First-principles data

With DFT-PBEsol, we obtain for KIrF₆ (R3̄m, No. 166) an E_form of -1.93 eV per atom.
Calculations on a two-dimensional structure of NiNb₂S₄Se₂ (C2/m, No. 12) (layer count 1) with PET-OMat-S (machine-learned potential) (remark: doubtful: it includes the strain energy of another functional's geometry) yield an E_form of -0.77 eV per atom.
With N12, we obtain for PdNiAu2Sn6 (P21/c) (remark: doubtful: it includes the strain energy of another functional's geometry) an E_form of -0.25 eV per atom.
With PET-OMat-S (machine-learned potential), we obtain for LaNi₄In₆ (I4̄2m, No. 121) an E_form of -0.30 eV per atom.